DFT results

Compound & Symmetry & Case & Functional & Remark & Result \\
\hline
CeSn$_3$ & Pm$\bar{3}$m & - & PET-OMat-S (machine-learned potential) & - & longitudinal sound velocity v$_l$ (polycrystalline) 3.536 km/s; S-wave velocity of the polycrystalline material 1.937 km/s; elastic-constant Debye temperature T$_D$ 216.2 K \\
Fe$_3$Pt$_2$Pd$_3$Ag$_4$ & P2/m & - & EAM (force field) & not the ground state & lowest ω$_{opt}$(Γ) (< 0 if imaginary) 58.02 1/cm \\
Sr$_2$TiRuO$_6$ & I4/m & biaxial ε$_∥$ = +1.6%, (001) plane & HSE06 & - & maximum site-projected spin moment 1.513 Bohr magnetons \\
MoSeTe & - & nanosheet, isotropic in-plane strain of +3.6% & LDA & - & electron affinity χ 4.6 eV \\
ScAlN2 & P-3m1 & - & PBEsol & - & density ρ 4.253 g/cc; average nearest-neighbor distance ⟨d$_{NN}$⟩ 2.126 Å; a 3.021 Å; lattice constant c 14.81 Å; mean Al-site bond distance (CN = 6) 2.088 Å \\
SbO2Br & P4/mmm & - & PBE & doubtful & density of states within about 0.2 eV of the Fermi energy 0.386 states/eV per atom \\
La$_2$MgMoO$_6$ & R$\bar{3}$ & - & PBE & - & volume 13 Å3/atom \\
marcasite-type RuAs2 & Pnnm & -0.75% uniaxial strain along [010] & PBEsol & without LO-TO splitting & highest Γ-point phonon frequency 309 1/cm \\
NbMn2Al & Fm-3m & - & r²SCAN & - & density of states within about 0.2 eV of the Fermi energy 0.565 states/eV per atom; mean magnitude of the group velocity on the Fermi surface 3.322 10⁵ m/s; spin polarization ratio near the Fermi energy 27.79 %; maximum site-projected spin moment 2.751 Bohr magnetons \\
full-Heusler Co$_2$FeIn & - & - & PBEsol & - & theoretical band-gap energy 0.0 eV \\
TiSSe & - & nanosheet & LDA & - & density of states within about 0.2 eV of the Fermi energy 0.275 states/eV per atom; average in-plane Young's modulus of the sheet 71.34 N/m \\
InGa$_3$P$_3$As & Cm & - & HSE06@PBE & - & theoretical band-gap energy 1.8 eV \\